compound & case & functional & remark & ¹⁷O C_Q [MHz] & EFG asymmetry parameter η \\
\hline
amorphous form of InGaZnO₄ & O atom (bonded to 2 In, 1 Ga and 1 Zn; 2.79 Å from the defect) at an O vacancy (charge 0; the missing O was bonded to 1 In and 2 Zn; nearest metals Zn at 1.9 Å, In at 1.9 Å, Zn at 2.3 Å, Ga at 2.8 Å and Ga at 3.0 Å) & r2SCAN & such values missed their lab check; a learned potential made the glass & -1.68 & 0.70 \\